Computed values

## CaTiO3/AgSbO3 heterojunction grown on CaTiO3(001)
a dielectric-dependent hybrid + SOC results
remark: this method failed a lab check: barrier for electrons
conduction band step from the first layer to the second layer: -2.171 eV